| Formula | Space group | Case | Method | Tensile surface stress τ averaged over in-plane directions [N/m] |
|---|---|---|---|---|
| tetragonal V$_{2}$AlO$_{4}$ | I4$_{1}$/amd | (110) slab, terminated by half a layer of Al over V$_{2}$O$_{4}$ | r2SCAN | 0.5 |
| B1 YN | - | (100) slab, terminated by YN over YN | r2SCAN | 2.6 |
| monoclinic CuI$_{2}$O$_{6}$ | P2$_{1}$ | (10-1) slab, terminated by O (out of IO) over O, I (out of IO) and IO | r2SCAN | 0.8 |
| monoclinic ScNiLa$_{2}$O$_{6}$ | P2$_{1}$/c | (010) slab, terminated by O over O and La$_{2}$NiScO$_{2}$ | r²SCAN+U | 2.6 |
| tetragonal Al$_{2}$Zn$_{2}$La | I4/mmm | (001) slab, terminated by half a layer of La over Zn | r2SCAN | 0.8 |
| orthorhombic Mn2B | Fddd | (010) surface, ending in Mn over Mn2B2 | r2SCAN | -0.3 |
| rhombohedral NiLaO$_{3}$ | - | (0001) slab, terminated by half a layer of Ni over LaO$_{3}$ | r2SCAN | 0.5 |
| monoclinic MoGaSrO$_{5}$ | C2/c | (110) slab, terminated by O over Sr | r²SCAN+U | 0.1 |
| rhombohedral Cu$_{2}$SrSi | R-3m | (10-11) slab, terminated by half a layer of Si over Cu | r2SCAN | 0.4 |
| pyrite-type RuSe$_{2}$ | - | (111) slab, terminated by 3 Se over Se | r2SCAN | 0.3 |
| hexagonal TlZr$_{2}$C | P6$_{3}$/mmc | (10-10) slab, terminated by Tl (out of Zr$_{2}$Tl) over 2 Zr (out of Zr$_{2}$Tl) and 2 C | r2SCAN | 1.7 |
| KYGeS4 (001) surface | P21, #4 | terminated by K over S | r²SCAN+rVV10 | 0.1 |